First-principles data

| crystal | symmetry | case | experimental value | method | remark | incompressibility [GPa] |
|---|---|---|---|---|---|---|
| In₈P₃NAs₄ | R3m | - | - | GGA-PBEsol | - | 64 |
| InGa₂YN₄ | P4̄2m | - | - | GGA-PBEsol | - | 147 |
| rock-salt LaAs | Fm3̄m | - | bulk modulus 92 GPa | PET-MAD-S 1.6 (machine-learned potential) | - | 61 |
| CdCl2-type CdBr₂ | - | - | - | SevenNet-0+D3(BJ) (machine-learned potential) | - | 19 |
| MgPbSSe | R3m | - | - | GGA-PBE | - | 57 |
| YAlO₃ | Imma | - | YAlO3 (Pnma): bulk modulus 192 GPa | GGA-PBEsol | - | 200 |
| hcp K | - | - | K (Im-3m): bulk modulus 3.3 GPa (300 K) | GGA-PBEsol | - | 4 |
| Fe₂Co₃Ni₃ | P4̄m2 | - | - | MEAM (force field) | - | 200 |
| cubic diamond (C) | - | - | bulk modulus 442 GPa (diamond, isothermal) | GGA-PBEsol | - | 449 |
| InGa₂AlO₆ | R3 | - | - | MACE-MPA-0+D3(BJ) (machine-learned potential) | - | 193 |
| ordered W₀.₅Mo₀.₅N | Pnnm | - | - | PET-OMat-S (machine-learned potential) | - | 350 |
| Pd₂CuSn | Pmm2 | - | - | MACE-MPA-0 (machine-learned potential) | - | 122 |
| HfZrSn₂O₈ | C2/m | - | - | MACE-MPA-0 (machine-learned potential) | - | 185 |
| 2H-WSe₂ | - | - | bulk modulus 72 GPa | LDA | - | 55 |
| SiGe | P63/mmc | - | - | optB88-vdW | - | 62 |
| anatase-type SnO₂ | - | - | SnO2 (rutile, P42/mnm): bulk modulus 203 GPa | PW91 | - | 124 |
| InGa₂Sb₂As | Imm2 | - | - | PET-OMat-S (machine-learned potential) | - | 45 |
| BaTi2SnO6 | Fm-3m | - | - | GGA-PBEsol | - | 185 |
| Ta₅VN₆ | Cm | - | - | PET-OMAD-S (machine-learned potential) | - | 295 |
| Nb3V2N5 | C2/m | - | - | PET-OMat-S (machine-learned potential) | not the ground state | 267 |
| cubic AlN | F4̄3m | - | AlN (wurtzite, P63mc): bulk modulus 208 GPa | PW91 | - | 195 |
| WRe | Cmmm | - | - | MACE-MPA-0 (machine-learned potential) | - | 331 |
| Al5PAs2Sb2 | Cm | - | - | MACE-MPA-0 (machine-learned potential) | - | 68 |
| Hg6SSe2Te3 | P3m1 | - | - | PET-OMat-S (machine-learned potential) | - | 36 |
| Sr₂ZrTiO₆ | P4/mcc | - | - | rigid-ion Morse (force field) | - | 162 |
| Heusler Co₂MnSi | - | - | - | MACE-MPA-0 (machine-learned potential) | - | 194 |
| Fe₂Co₃Pt₃ | P4̄m2 | - | - | SevenNet-0 (machine-learned potential) | - | 188 |
| Lu₂ZnS₄ | Fd3̄m | - | - | MACE-MPA-0 (machine-learned potential) | - | 69 |
| rock-salt ScC | - | - | - | GGA-PBE | - | 155 |
| Co3Ni5Si3Ge | Pm | - | - | PET-OMat-S (machine-learned potential) | - | 195 |
| TiVC2 | P4/mmm | - | - | PET-OMat-S (machine-learned potential) | - | 280 |
| GaAs | F4̄3m | in the GaP lattice | unstrained GaAs (zincblende, F-43m): bulk modulus 75.3 GPa | SevenNet-0 (machine-learned potential) | - | 95 |